Calculated properties

PdCoGe4 (R-3m, #166)
functional: HSE06
energy of formation: -0.10 eV per atom

In2GeBr2I2 (C2/m, #12)
functional: HSE06
calculated smallest direct gap: 1.647 eV

Zn3MgTe4 (P-43m, #215)
functional: PET-MAD-S 1.6 (machine-learned potential)
volume: 29.7 Å³ per atom

GaAu2Ba (R-3m, #166)
functional: AM05
calculated band gap: 0.00 eV